Relaxed structures from a DFT study of the ligand transfer F* + TiCl4 → Cl* + TiFCl3, which hands Cl to a top Al atom (originally bonded to 5 F; already with 1 Cl in place of as many F) on α-AlF3(01-12) at its fivefold site

They can include metastable forms and reference structures, such as a clean host or a free molecule. Learned potentials proposed many of the starting structures, and made any amorphous part.

A slab (Al48Cl5F143Ti), relaxed in r2SCAN+rVV10 with the first 56 atoms held:
197
Lattice="13.872 0 0 0.5614 13.8607 0 0 0 27.5" pbc="T T F"
F 6.68 0.451 6
F 13.616 0.451 6.001
F 3.353 3.916 6
F 10.285 3.914 6.001
F 6.958 7.379 6.001
F 13.898 7.383 6
F 3.633 10.847 6
F 10.57 10.849 6
F 1.965 0.369 7.363
F 8.901 0.369 7.363
F 3.991 1.794 7.396
F 10.927 1.794 7.397
F 5.574 3.834 7.363
F 12.509 3.834 7.362
F 0.663 5.26 7.395
F 7.6 5.259 7.396
F 2.246 7.3 7.363
F 9.181 7.299 7.362
F 4.272 8.725 7.396
F 11.207 8.725 7.395
F 5.854 10.765 7.363
F 12.791 10.765 7.363
F 0.944 12.19 7.396
F 7.88 12.19 7.396
Al 0.153 0.141 7.579
Al 7.089 0.141 7.579
Al 3.762 3.606 7.579
Al 10.697 3.606 7.58
Al 0.434 7.072 7.579
Al 7.37 7.071 7.579
Al 4.042 10.536 7.579
Al 10.978 10.537 7.579
Al 3.605 0.18 7.966
Al 10.541 0.18 7.967
Al 0.277 3.646 7.966
Al 7.214 3.645 7.967
Al 3.886 7.111 7.966
Al 10.822 7.111 7.965
Al 0.559 10.576 7.966
Al 7.494 10.576 7.966
F 6.93 1.913 8.076
F 13.866 1.913 8.076
F 2.002 3.298 8.083
F 8.938 3.297 8.086
F 3.603 5.378 8.076
F 10.539 5.378 8.075
F 5.611 6.763 8.085
F 12.546 6.763 8.082
F 7.211 8.843 8.075
F 14.147 8.843 8.077
F 2.283 10.227 8.084
F 9.219 10.228 8.083
F 3.883 12.308 8.076
F 10.819 12.308 8.077
F 5.891 13.693 8.084
F 12.827 13.693 8.084
F 11.078 3.342 9.433
F 4.124 3.354 9.447
F 0.805 6.808 9.422
F 4.42 10.272 9.419
F 11.357 10.265 9.42
F 1.091 13.737 9.424
F 8.031 13.717 9.412
F 7.736 6.817 9.455
F 3.291 0.601 9.615
F 10.231 0.617 9.615
F 6.892 4.094 9.597
F 13.852 4.073 9.618
F 3.585 7.534 9.613
F 10.52 7.519 9.623
F 7.178 10.982 9.617
F 14.112 11.005 9.613
F 7.609 2.002 10.822
F 5.458 0.592 10.875
F 12.394 0.605 10.884
F 0.676 2.019 10.881
F 2.142 4.076 10.923
F 9.077 4.057 10.874
F 4.276 5.478 10.92
F 11.226 5.475 10.907
F 5.75 7.53 10.927
F 12.666 7.528 10.897
F 7.88 8.932 10.935
F 0.939 8.955 10.874
F 2.404 11.003 10.873
F 9.342 10.985 10.866
F 4.558 12.414 10.875
F 11.493 12.416 10.853
Al 0.276 0.282 11.14
Al 7.21 0.268 11.122
Al 0.55 7.212 11.136
Al 4.158 10.678 11.134
Al 11.093 10.675 11.133
Al 3.887 3.737 11.199
Al 10.827 3.742 11.157
Al 7.495 7.192 11.209
Al 10.682 0.277 11.348
Al 7.35 3.731 11.288
Al 4.022 7.217 11.337
Al 0.692 10.683 11.349
Al 3.743 0.278 11.353
Al 0.426 3.751 11.354
Al 10.961 7.203 11.375
Al 7.629 10.666 11.351
F 3.488 2.029 11.62
F 10.434 2.043 11.636
F 5.616 3.389 11.586
F 12.543 3.413 11.611
F 7.107 5.476 11.624
F 14.035 5.515 11.617
F 2.264 6.897 11.597
F 9.223 6.861 11.619
F 3.761 8.985 11.595
F 10.707 8.973 11.617
F 5.873 10.356 11.614
F 12.808 10.361 11.614
F 7.386 12.435 11.605
F 14.312 12.445 11.613
F 2.55 13.81 11.614
F 9.489 13.817 11.604
F 6.913 0.738 12.86
F 13.841 0.747 12.877
F 10.523 4.215 12.919
F 14.108 7.696 12.865
F 3.85 11.151 12.867
F 10.788 11.201 12.855
F 7.751 3.383 12.981
F 3.654 4.13 12.961
F 4.401 6.978 13.036
F 7.271 7.58 12.979
F 4.131 0.004 13.074
F 0.832 3.481 13.064
F 11.321 6.895 13.121
F 1.078 10.413 13.07
F 8.03 10.411 13.061
F 11.623 13.842 13.07
F 11.524 9.127 14.17
F 12.682 4.111 14.3
F 2.392 7.65 14.348
F 9.055 0.633 14.435
F 4.3 2.126 14.442
F 11.285 2.08 14.391
F 5.789 4.133 14.397
F 7.92 5.522 14.387
F 0.942 5.652 14.429
F 4.576 9.098 14.383
F 6.018 11.067 14.413
F 1.247 12.55 14.391
F 8.186 12.521 14.388
Al 0.381 0.424 14.526
Al 7.314 0.382 14.503
F 2.123 0.656 14.451
Al 10.961 3.784 14.549
Al 0.669 7.389 14.507
F 9.374 7.553 14.508
Al 4.278 10.829 14.51
Al 11.208 10.832 14.494
F 12.951 11.067 14.455
Al 7.528 3.785 14.726
Al 4.025 3.87 14.7
Al 7.621 7.281 14.717
Al 4.139 7.36 14.831
Al 3.893 0.402 14.922
Al 10.833 0.369 14.914
F 9.262 3.369 14.944
Al 0.554 3.879 14.884
Al 11.143 7.514 14.921
Al 0.856 10.82 14.915
Al 7.782 10.774 14.892
F 3.775 5.595 15.011
F 5.902 6.944 15.018
F 5.698 0.052 15.09
F 12.632 0.051 15.1
F 7.14 2.043 15.096
F 0.219 2.069 15.115
F 2.327 3.55 15.099
F 12.91 7.104 15.08
F 0.538 9.027 15.141
F 7.424 9.007 15.084
F 2.655 10.488 15.087
F 9.595 10.454 15.062
F 4.132 12.463 15.131
F 11.054 12.456 15.148
Cl 10.806 5.408 16.003
F 7.346 4.173 16.43
F 3.867 7.761 16.43
F 10.975 8.255 16.414
F 3.617 0.773 16.52
F 10.536 0.839 16.484
F 0.198 4.287 16.457
F 7.533 11.212 16.477
F 0.608 11.262 16.498
Cl 4.615 3.773 17.109
Cl 7.813 6.886 17.133
Ti 6.364 5.162 17.858
Cl 5.06 6.506 18.925
Cl 7.357 4.129 19.457

A slab (Al48Cl5F143Ti), relaxed in r2SCAN+rVV10 with the first 56 atoms held:
197
Lattice="13.872 0 0 0.5614 13.8607 0 0 0 27.5" pbc="T T F"
F 6.68 0.451 6
F 13.616 0.451 6.001
F 3.353 3.916 6
F 10.285 3.914 6.001
F 6.958 7.379 6.001
F 13.898 7.383 6
F 3.633 10.847 6
F 10.57 10.849 6
F 1.965 0.369 7.363
F 8.901 0.369 7.363
F 3.991 1.794 7.396
F 10.927 1.794 7.397
F 5.574 3.834 7.363
F 12.509 3.834 7.362
F 0.663 5.26 7.395
F 7.6 5.259 7.396
F 2.246 7.3 7.363
F 9.181 7.299 7.362
F 4.272 8.725 7.396
F 11.207 8.725 7.395
F 5.854 10.765 7.363
F 12.791 10.765 7.363
F 0.944 12.19 7.396
F 7.88 12.19 7.396
Al 0.153 0.141 7.579
Al 7.089 0.141 7.579
Al 3.762 3.606 7.579
Al 10.697 3.606 7.58
Al 0.434 7.072 7.579
Al 7.37 7.071 7.579
Al 4.042 10.536 7.579
Al 10.978 10.537 7.579
Al 3.605 0.18 7.966
Al 10.541 0.18 7.967
Al 0.277 3.646 7.966
Al 7.214 3.645 7.967
Al 3.886 7.111 7.966
Al 10.822 7.111 7.965
Al 0.559 10.576 7.966
Al 7.494 10.576 7.966
F 6.93 1.913 8.076
F 13.866 1.913 8.076
F 2.002 3.298 8.083
F 8.938 3.297 8.086
F 3.603 5.378 8.076
F 10.539 5.378 8.075
F 5.611 6.763 8.085
F 12.546 6.763 8.082
F 7.211 8.843 8.075
F 14.147 8.843 8.077
F 2.283 10.227 8.084
F 9.219 10.228 8.083
F 3.883 12.308 8.076
F 10.819 12.308 8.077
F 5.891 13.693 8.084
F 12.827 13.693 8.084
F 4.139 3.341 9.421
F 0.804 6.801 9.424
F 7.749 6.801 9.412
F 4.414 10.271 9.42
F 11.348 10.276 9.419
F 1.103 13.737 9.422
F 11.055 3.349 9.477
F 8.015 13.759 9.455
F 3.309 0.61 9.619
F 10.223 0.627 9.606
F 6.925 4.067 9.619
F 13.838 4.061 9.622
F 3.565 7.542 9.61
F 10.504 7.477 9.612
F 7.176 11.014 9.607
F 14.129 11.005 9.614
F 7.88 8.954 10.847
F 11.503 12.404 10.83
F 5.469 0.619 10.938
F 12.403 0.598 10.856
F 0.68 2.017 10.902
F 7.609 2.021 10.934
F 2.126 4.068 10.88
F 11.207 5.449 10.947
F 4.276 5.487 10.867
F 5.734 7.546 10.856
F 12.665 7.516 10.913
F 0.951 8.943 10.874
F 2.407 10.996 10.884
F 9.339 11.016 10.894
F 4.557 12.42 10.881
F 9.085 4.066 10.97
Al 0.278 0.275 11.136
Al 3.879 3.749 11.134
Al 0.556 7.207 11.138
Al 7.483 7.22 11.119
Al 4.159 10.678 11.135
Al 7.22 0.279 11.208
Al 10.825 3.721 11.245
Al 11.09 10.672 11.157
Al 10.687 0.258 11.307
Al 7.35 3.759 11.349
Al 4.028 7.217 11.339
Al 10.942 7.187 11.342
Al 7.625 10.684 11.334
Al 3.751 0.289 11.357
Al 0.418 3.747 11.364
Al 0.693 10.672 11.354
F 10.644 8.954 11.502
F 3.487 2.054 11.617
F 5.594 3.434 11.607
F 12.553 3.403 11.645
F 7.079 5.527 11.595
F 14.043 5.511 11.624
F 2.277 6.881 11.606
F 9.187 6.878 11.608
F 3.767 8.976 11.615
F 5.868 10.347 11.591
F 12.819 10.34 11.585
F 7.367 12.436 11.621
F 14.32 12.439 11.619
F 2.554 13.819 11.613
F 9.512 13.795 11.609
F 10.448 2.008 11.663
F 13.828 0.739 12.878
F 3.556 4.227 12.866
F 7.192 7.704 12.854
F 14.156 7.683 12.878
F 3.862 11.147 12.871
F 10.85 11.162 12.888
F 6.987 0.691 12.968
F 4.454 6.933 13.049
F 7.964 10.382 13.044
F 11.695 13.768 13.008
F 4.126 0.024 13.076
F 0.792 3.503 13.103
F 7.744 3.537 13.057
F 10.599 4.118 13.066
F 11.287 6.805 13.065
F 1.088 10.394 13.078
F 11.638 9.051 13.663
F 5.722 4.183 14.345
F 9.13 0.604 14.42
F 2.129 0.658 14.402
F 11.215 1.989 14.45
F 4.286 2.177 14.424
F 7.974 5.679 14.374
F 2.457 7.554 14.359
F 9.381 7.792 14.417
F 4.588 9.087 14.38
F 6.012 11.071 14.44
F 1.254 12.53 14.39
F 8.161 12.528 14.406
Al 0.401 0.402 14.513
Al 3.988 3.907 14.508
F 12.661 4.083 14.531
F 0.907 5.636 14.501
Al 0.724 7.381 14.518
Al 7.628 7.398 14.493
Al 4.285 10.828 14.515
F 12.99 10.916 14.525
Al 11.25 10.581 14.563
Al 7.359 0.407 14.703
Al 11.207 7.661 14.704
Al 10.863 0.21 14.764
Al 10.953 3.729 14.791
Al 7.471 3.917 14.84
Al 3.894 0.414 14.909
Al 4.214 7.339 14.882
F 9.533 10.438 14.931
Al 0.885 10.795 14.942
Al 7.774 10.811 14.881
F 7.131 2.141 15.029
Al 0.563 3.853 14.956
F 12.922 7.199 15.046
F 12.644 0.016 15.091
F 5.66 0.093 15.095
F 0.244 2.036 15.148
F 9.233 3.466 15.093
F 2.364 3.57 15.091
F 3.862 5.544 15.133
F 6.004 7.005 15.066
F 7.413 9.009 15.134
F 2.678 10.48 15.099
F 11.116 12.322 15.101
F 4.123 12.473 15.124
F 0.661 8.991 15.203
Cl 10.672 5.816 15.906
F 11.285 9.081 15.861
F 7.179 4.374 16.417
F 10.599 0.509 16.476
F 3.572 0.835 16.488
F 3.909 7.773 16.459
F 7.547 11.171 16.493
F 0.657 11.271 16.522
F 0.336 4.23 16.561
Cl 7.862 0.262 17.115
Cl 11.307 3.071 17.209
Ti 9.68 1.529 17.9
Cl 8.442 3.025 18.847
Cl 10.511 0.453 19.561

A slab (Al48Cl5F143Ti), relaxed in r2SCAN+rVV10 with the first 56 atoms held:
197
Lattice="13.872 0 0 0.5614 13.8607 0 0 0 27.5" pbc="T T F"
F 6.68 0.451 6
F 13.616 0.451 6.001
F 3.353 3.916 6
F 10.285 3.914 6.001
F 6.958 7.379 6.001
F 13.898 7.383 6
F 3.633 10.847 6
F 10.57 10.849 6
F 1.965 0.369 7.363
F 8.901 0.369 7.363
F 3.991 1.794 7.396
F 10.927 1.794 7.397
F 5.574 3.834 7.363
F 12.509 3.834 7.362
F 0.663 5.26 7.395
F 7.6 5.259 7.396
F 2.246 7.3 7.363
F 9.181 7.299 7.362
F 4.272 8.725 7.396
F 11.207 8.725 7.395
F 5.854 10.765 7.363
F 12.791 10.765 7.363
F 0.944 12.19 7.396
F 7.88 12.19 7.396
Al 0.153 0.141 7.579
Al 7.089 0.141 7.579
Al 3.762 3.606 7.579
Al 10.697 3.606 7.58
Al 0.434 7.072 7.579
Al 7.37 7.071 7.579
Al 4.042 10.536 7.579
Al 10.978 10.537 7.579
Al 3.605 0.18 7.966
Al 10.541 0.18 7.967
Al 0.277 3.646 7.966
Al 7.214 3.645 7.967
Al 3.886 7.111 7.966
Al 10.822 7.111 7.965
Al 0.559 10.576 7.966
Al 7.494 10.576 7.966
F 6.93 1.913 8.076
F 13.866 1.913 8.076
F 2.002 3.298 8.083
F 8.938 3.297 8.086
F 3.603 5.378 8.076
F 10.539 5.378 8.075
F 5.611 6.763 8.085
F 12.546 6.763 8.082
F 7.211 8.843 8.075
F 14.147 8.843 8.077
F 2.283 10.227 8.084
F 9.219 10.228 8.083
F 3.883 12.308 8.076
F 10.819 12.308 8.077
F 5.891 13.693 8.084
F 12.827 13.693 8.084
F 4.144 3.333 9.416
F 11.068 3.346 9.44
F 7.752 6.803 9.418
F 4.421 10.27 9.423
F 11.356 10.268 9.419
F 1.092 13.728 9.418
F 8.029 13.732 9.421
F 0.783 6.823 9.467
F 3.291 0.605 9.615
F 10.231 0.621 9.615
F 6.908 4.076 9.612
F 13.823 4.077 9.605
F 3.584 7.534 9.615
F 10.544 7.524 9.624
F 7.175 11.002 9.612
F 14.119 10.985 9.619
F 0.669 2.007 10.848
F 11.495 12.421 10.846
F 5.457 0.597 10.879
F 12.394 0.606 10.883
F 7.603 2.015 10.866
F 2.134 4.057 10.855
F 9.073 4.064 10.92
F 4.294 5.473 10.871
F 11.218 5.477 10.909
F 5.747 7.534 10.875
F 0.943 8.939 10.937
F 7.885 8.947 10.871
F 2.41 10.99 10.877
F 9.341 10.998 10.862
F 4.555 12.412 10.881
F 12.681 7.524 10.996
Al 0.273 0.272 11.133
Al 7.21 0.276 11.135
Al 3.882 3.741 11.13
Al 7.491 7.207 11.133
Al 4.159 10.668 11.141
Al 11.093 10.682 11.132
Al 10.825 3.743 11.168
Al 0.57 7.198 11.233
Al 3.743 0.279 11.348
Al 10.682 0.278 11.349
Al 0.42 3.735 11.312
Al 7.345 3.744 11.338
Al 7.631 10.675 11.343
Al 4.037 7.204 11.351
Al 10.957 7.209 11.375
Al 0.694 10.672 11.358
F 3.49 2.044 11.611
F 10.435 2.043 11.641
F 5.592 3.412 11.598
F 12.546 3.404 11.612
F 7.096 5.508 11.607
F 14.05 5.475 11.634
F 2.302 6.853 11.607
F 9.202 6.881 11.595
F 3.78 8.968 11.616
F 10.693 8.981 11.607
F 5.88 10.351 11.608
F 12.804 10.366 11.617
F 7.384 12.438 11.611
F 14.313 12.443 11.604
F 2.55 13.818 11.611
F 9.49 13.818 11.607
F 10.777 11.217 12.848
F 6.912 0.736 12.872
F 13.847 0.747 12.875
F 3.572 4.204 12.874
F 10.564 4.217 12.935
F 7.219 7.671 12.875
F 3.867 11.14 12.875
F 0.845 3.393 13.019
F 7.695 3.449 13.046
F 0.361 7.597 12.983
F 4.129 0.015 13.069
F 4.459 6.916 13.059
F 11.246 6.891 13.114
F 1.094 10.442 13.066
F 8.02 10.396 13.06
F 11.631 13.838 13.068
F 11.515 9.141 14.13
F 9.061 0.628 14.44
F 2.125 0.655 14.436
F 4.273 2.148 14.413
F 11.287 2.075 14.384
F 5.735 4.108 14.437
F 12.692 4.071 14.396
F 0.936 5.532 14.351
F 7.922 5.587 14.365
F 2.468 7.562 14.4
F 4.59 9.072 14.371
F 6.021 11.041 14.442
F 12.947 11.09 14.433
F 1.262 12.541 14.396
F 8.173 12.527 14.399
Al 0.387 0.4 14.519
Al 7.316 0.4 14.521
Al 3.996 3.885 14.52
Al 7.61 7.324 14.523
F 9.351 7.583 14.521
Al 4.278 10.802 14.522
Al 11.213 10.841 14.483
Al 10.931 3.769 14.575
Al 0.736 7.305 14.747
Al 0.584 3.829 14.773
Al 3.894 0.391 14.911
Al 10.833 0.368 14.916
F 9.256 3.363 14.944
Al 7.503 3.833 14.876
Al 4.196 7.332 14.898
Al 11.15 7.535 14.888
Al 0.851 10.796 14.907
Al 7.79 10.778 14.904
F 12.859 7.041 14.981
F 5.686 0.059 15.082
F 12.643 0.058 15.101
F 7.137 2.04 15.125
F 0.251 2.066 15.126
F 2.354 3.545 15.098
F 3.861 5.52 15.142
F 5.994 6.972 15.077
F 0.511 9.044 15.068
F 7.455 8.981 15.117
F 2.659 10.469 15.095
F 9.597 10.459 15.051
F 4.134 12.457 15.123
F 11.053 12.459 15.154
Cl 10.753 5.432 15.997
F 11.005 8.278 16.381
F 3.622 0.827 16.494
F 10.575 0.849 16.487
F 0.302 4.232 16.454
F 7.307 4.282 16.464
F 4.008 7.787 16.485
F 0.586 11.247 16.486
F 7.544 11.203 16.491
Cl 1.113 6.899 16.986
Ti 13.729 5.122 18.195
Cl 12.367 3.404 18.451
Cl 12.466 6.651 19.071
Cl 1.439 4.704 19.594

A slab (Al48Cl5F143Ti), relaxed in r2SCAN+rVV10 with the first 56 atoms held:
197
Lattice="13.872 0 0 0.5614 13.8607 0 0 0 27.5" pbc="T T F"
F 6.68 0.451 6
F 13.616 0.451 6.001
F 3.353 3.916 6
F 10.285 3.914 6.001
F 6.958 7.379 6.001
F 13.898 7.383 6
F 3.633 10.847 6
F 10.57 10.849 6
F 1.965 0.369 7.363
F 8.901 0.369 7.363
F 3.991 1.794 7.396
F 10.927 1.794 7.397
F 5.574 3.834 7.363
F 12.509 3.834 7.362
F 0.663 5.26 7.395
F 7.6 5.259 7.396
F 2.246 7.3 7.363
F 9.181 7.299 7.362
F 4.272 8.725 7.396
F 11.207 8.725 7.395
F 5.854 10.765 7.363
F 12.791 10.765 7.363
F 0.944 12.19 7.396
F 7.88 12.19 7.396
Al 0.153 0.141 7.579
Al 7.089 0.141 7.579
Al 3.762 3.606 7.579
Al 10.697 3.606 7.58
Al 0.434 7.072 7.579
Al 7.37 7.071 7.579
Al 4.042 10.536 7.579
Al 10.978 10.537 7.579
Al 3.605 0.18 7.966
Al 10.541 0.18 7.967
Al 0.277 3.646 7.966
Al 7.214 3.645 7.967
Al 3.886 7.111 7.966
Al 10.822 7.111 7.965
Al 0.559 10.576 7.966
Al 7.494 10.576 7.966
F 6.93 1.913 8.076
F 13.866 1.913 8.076
F 2.002 3.298 8.083
F 8.938 3.297 8.086
F 3.603 5.378 8.076
F 10.539 5.378 8.075
F 5.611 6.763 8.085
F 12.546 6.763 8.082
F 7.211 8.843 8.075
F 14.147 8.843 8.077
F 2.283 10.227 8.084
F 9.219 10.228 8.083
F 3.883 12.308 8.076
F 10.819 12.308 8.077
F 5.891 13.693 8.084
F 12.827 13.693 8.084
F 4.134 3.342 9.421
F 11.072 3.338 9.431
F 0.813 6.807 9.426
F 4.419 10.273 9.424
F 11.362 10.254 9.418
F 1.093 13.734 9.421
F 8.028 13.729 9.415
F 7.735 6.824 9.457
F 3.289 0.605 9.614
F 10.229 0.613 9.614
F 6.905 4.07 9.611
F 13.838 4.074 9.614
F 3.59 7.534 9.621
F 10.523 7.534 9.618
F 7.175 10.985 9.613
F 14.114 11.001 9.614
F 11.492 12.404 10.847
F 5.454 0.602 10.876
F 12.392 0.596 10.877
F 0.672 2.019 10.875
F 7.603 2.007 10.859
F 9.071 4.048 10.905
F 2.131 4.074 10.875
F 4.276 5.486 10.89
F 11.23 5.471 10.883
F 5.747 7.536 10.94
F 12.68 7.528 10.885
F 7.886 8.937 10.937
F 0.946 8.95 10.886
F 2.407 11 10.874
F 9.349 10.978 10.855
F 4.553 12.416 10.882
Al 0.273 0.281 11.135
Al 7.207 0.275 11.13
Al 3.879 3.746 11.14
Al 0.56 7.209 11.144
Al 4.16 10.676 11.141
Al 11.097 10.666 11.126
Al 10.822 3.737 11.154
Al 7.498 7.195 11.218
Al 3.741 0.286 11.35
Al 10.68 0.267 11.344
Al 0.421 3.749 11.347
Al 7.342 3.734 11.34
Al 0.696 10.681 11.348
Al 7.63 10.673 11.339
Al 4.031 7.216 11.364
Al 10.971 7.196 11.351
F 3.48 2.047 11.611
F 10.44 2.033 11.635
F 5.586 3.406 11.589
F 12.543 3.411 11.608
F 7.099 5.485 11.614
F 14.04 5.512 11.619
F 2.271 6.893 11.615
F 9.237 6.858 11.612
F 3.766 8.981 11.615
F 10.727 8.962 11.634
F 5.875 10.359 11.614
F 12.813 10.356 11.612
F 7.38 12.44 11.59
F 14.316 12.443 11.613
F 2.548 13.817 11.611
F 9.488 13.809 11.6
F 6.91 0.727 12.869
F 13.837 0.751 12.87
F 3.589 4.208 12.883
F 10.543 4.227 12.904
F 14.117 7.684 12.888
F 3.846 11.144 12.876
F 10.788 11.168 12.854
F 7.67 3.42 13.046
F 7.25 7.58 12.968
F 8.044 10.462 13.045
F 4.127 0.016 13.069
F 0.838 3.482 13.061
F 4.391 6.948 13.085
F 11.42 6.887 13.085
F 1.085 10.411 13.067
F 11.626 13.792 13.055
F 11.296 2.039 14.282
F 12.67 4.064 14.316
F 9.424 7.595 14.259
F 11.54 9.123 14.335
F 9.07 0.623 14.404
F 2.122 0.656 14.424
F 4.255 2.153 14.415
F 7.927 5.542 14.367
F 0.875 5.642 14.435
F 2.4 7.574 14.448
F 4.559 9.094 14.427
F 6.004 11.084 14.402
F 12.949 11.084 14.405
F 1.255 12.55 14.38
F 8.176 12.545 14.432
Al 0.384 0.42 14.514
Al 7.312 0.415 14.522
Al 10.94 3.729 14.524
Al 3.979 3.892 14.54
F 5.724 4.1 14.495
Al 0.664 7.385 14.538
Al 4.268 10.825 14.523
Al 11.21 10.855 14.495
Al 7.675 7.287 14.711
Al 11.107 7.438 14.834
Al 3.886 0.406 14.913
Al 10.833 0.377 14.897
F 9.27 3.335 14.903
Al 7.512 3.835 14.888
Al 0.537 3.866 14.892
Al 4.194 7.335 14.926
Al 0.851 10.828 14.903
Al 7.766 10.8 14.863
F 7.453 9.044 15.003
F 12.633 0.039 15.076
F 5.679 0.07 15.08
F 7.148 2.035 15.135
F 0.231 2.059 15.12
F 2.337 3.579 15.1
F 3.837 5.536 15.14
F 5.959 6.998 15.09
F 0.54 9.037 15.134
F 2.64 10.5 15.1
F 9.594 10.473 15.052
F 4.122 12.47 15.132
F 12.881 7.155 15.155
F 11.057 12.468 15.164
Cl 10.782 5.398 15.933
F 8.263 7.188 16.413
F 10.65 8.09 16.409
F 3.606 0.826 16.496
F 7.358 4.23 16.494
F 0.2 4.272 16.468
F 3.886 7.761 16.504
F 7.527 11.148 16.476
F 0.538 11.265 16.476
Cl 10.524 1.05 16.909
Ti 9.138 8.206 17.866
Cl 10.063 10.146 18.297
Cl 7.179 8.576 18.721
Cl 10.024 6.77 19.205
